Computed values

Task: estimate the MEAM (force field) result for B2 nickel monoaluminide (space group Pm-3m) (shear strain of +1.5% between the [110] and [001] directions).
Answer: total energy per atom referenced to zero strain 1.024 meV per atom and shear stress component 1.839 GPa

Task: estimate the MACE-MPA-0 (machine-learned potential) result for HfTiCN (space group R3m) (+2.4% strain applied along the [1-100] axis).
Answer: total energy per atom referenced to zero strain 8.159 meV per atom and uniaxial tensile stress (negative in compression) 9.821 GPa

Task: estimate the PET-OMAD-S (machine-learned potential) result for YInGa2O6 (space group Cm) (-1.2% uniaxial strain along [100]).
Answer: total energy per atom referenced to zero strain 0.639 meV per atom and uniaxial tensile stress (negative in compression) -1.327 GPa

Task: estimate the GFN1-xTB (tight binding) result for zinc-blende AlP (space group F-43m) (+1.5% uniaxial strain along [001], other dimensions held).
Answer: total energy per atom referenced to zero strain 1.485 meV per atom and uniaxial tensile stress (negative in compression) 1.445 GPa

Q: What does PBEsol give for TiZrBa<sub>2</sub>O<sub>6</sub> (space group P4/mmm) (+1.5% strain applied along the [110] axis)?
A: The total energy per atom referenced to zero strain is 2.270 meV per atom and the uniaxial tensile stress (negative in compression) is 3.757 GPa.

Q: What does PBEsol give for BiGaAg<sub>6</sub> (space group Pmm2) ((001) plane strained biaxially by -2.25%, remaining dimensions unchanged) (remark: doubtful)?
A: The total energy per atom referenced to zero strain is 12.38 meV per atom.

Task: estimate the CHGNet 0.3.0 (machine-learned potential) result for TiTa<sub>2</sub>C<sub>3</sub> (space group P-3m1) (-3.6% strain applied along the [0001] axis).
Answer: total energy per atom referenced to zero strain 8.697 meV per atom and uniaxial tensile stress (negative in compression) -7.089 GPa

Task: estimate the SevenNet-0 (machine-learned potential) result for SnGeSi<sub>2</sub>O<sub>8</sub> (space group C2) (-0.8% strain applied along the [100] axis).
Answer: total energy per atom referenced to zero strain 0.111 meV per atom and uniaxial tensile stress (negative in compression) -0.256 GPa